First-principles data

* vacancy-ordered double perovskite Cs2PtCl6, (001) biaxial strain, ε = +1.5%: GLLB-SC (remark: doubtful) conduction-band effective mass 1.03 m_0